Calculated properties

1. trigonal Be2PbP2 (space group P-3m1, #164): r2SCAN theoretical density 5.566 g/cm3, ⟨d_NN⟩ 2.394 Å, cell parameter a 3.741 Å, c lattice constant 7.070 Å, average distance from the Pb site to its 6 nearest neighbors 3.018 Å
2. cubic NiSe2 (space group Pa-3, #205): PBEsol theoretical density 7.253 g/cm3, ⟨d_NN⟩ 2.416 Å, cell parameter a 5.832 Å, average distance from the Se site to its 4 nearest neighbors 2.450 Å [measured: density 6.792 g/cm³ (pyrite, powder, X-ray), a = 5.973 Å (C2)]